DFT results

Within r2SCAN+D3(BJ)-ATM, N substituting for O (N$_\text{O}$) (next to 2 Al and 1 V) in AlVO$_4$ (aluminum vanadium oxide) in Pnc2 (substitution level 1/16) (remark: doubtful: it includes the strain energy of another functional's geometry) is found to have an energy of substitution of 4.8 eV.